DFT results

At the r²SCAN level, Fe substituting for Ir (next to 10 Ir and 2 Mn) in MnIr8 (I4/mmm) (1 in 24) shows a D(E) averaged from about 0.4 eV below to about 0.4 eV above E<sub>F</sub> of 0.850 states/eV per atom, a DOS spin polarization near E<sub>F</sub> of 7.96 % and a highest spin magnetic moment among all atomic sites of 3.480 μ_B.
At the GGA-PBEsol level, a (10-10) surface slab of MgCd<sub>2</sub>S<sub>3</sub> (thickness ≈ 10 Å, indexed as {211} in the underlying cubic cell, Mn substituted for the outermost Cd) shows a net magnetization of 0.56 μB per atom.
According to r2SCAN+D3(BJ), monoclinic Sn<sub>5</sub>S<sub>6</sub>(010) surface (C2/m, monoclinic) (film thickness 11.2 Å) has a specific surface energy of 0.52 J/m2.
According to HSE06, trigonal Co<sub>4</sub>NiCu (P3m1, trigonal) (remark: doubtful: the run may have ended in a false, metastable or unconverged electronic or spin state) has a D(E) averaged from about 0.4 eV below to about 0.4 eV above E<sub>F</sub> of 0.355 states/eV per atom, a DOS spin polarization near E<sub>F</sub> of -36.76 % and a highest spin magnetic moment among all atomic sites of 2.159 μ_B.
According to MS-PBEl, a neutral vacant Cd site (site 1 of 2) in monoclinic Cd<sub>4</sub>SnSe<sub>5</sub> (C2/m, monoclinic) (supercell size: 30 atoms, reference: pure elements) (remark: doubtful: it includes the strain energy of another functional's geometry) has a defect formation enthalpy ΔH<sub>f</sub> of 0.96 eV.
At the r²SCAN level, a N dopant on an O site (3-fold site) in orthorhombic MgMoO<sub>4</sub> (Cmcm, orthorhombic) (1-in-24 replacement) shows a computed HOMO-LUMO gap of 1.500 eV.
According to r²SCAN, monoclinic Y<sub>3</sub>Zn<sub>2</sub>Si<sub>4</sub>(010) surface (C2/m, monoclinic) (film thickness 8.1 Å) has a WF of 4.08 eV.
According to AM05, orthorhombic Co<sub>7</sub>Ni<sub>5</sub> (Pmm2, orthorhombic) has a D(E) averaged from about 0.4 eV below to about 0.4 eV above E<sub>F</sub> of 1.194 states/eV per atom, a DOS spin polarization near E<sub>F</sub> of -62.67 % and a highest spin magnetic moment among all atomic sites of 1.632 μ_B.